First-principles data

indium impurity at the (11-24)[1-100] symmetric tilt boundary in hexagonal close-packed ruthenium, solute on the Ru site 1.2 Å away from the interface plane, boundary area of 0.65 nm² per solute atom
functional: r²SCAN
remark: this method missed its lab check
solute segregation energy, referenced to a substitutional site in bulk Ru (negative values favour segregation): -0.40 eV

fluorine at the coincidence-lattice interface between Ru(0001) and the O-terminated (0001) face of α-quartz SiO<sub>2</sub>, most stable interstitial site, one solute atom per 0.82 nm², matched at 13:4 surface cells, rotated by 13.9°, SiO<sub>2</sub> strained by -0.9% and -0.9%
functional: r²SCAN
remark: not checked against measurements; an idealized interface, with no sites tried inside the SiO2; may depend strongly on the coverage; an atom of the other material was displaced
solute segregation energy, referenced to a substitutional site in bulk Ru (negative values favour segregation): -4.88 eV

Pd at the coincidence interface of Ru(0001) with β-Si3N4(0001), substituting for Ru 1.2 Å from the interface plane, one solute atom per 1.58 nm², matched at 25:3 surface cells, rotated by 30°, Si3N4 strained by 2.6% and 2.6%
functional: r²SCAN
remark: not checked against measurements; an idealized interface, with no sites tried inside the Si3N4
solute segregation energy, referenced to a substitutional site in bulk Ru (negative values favour segregation): -0.78 eV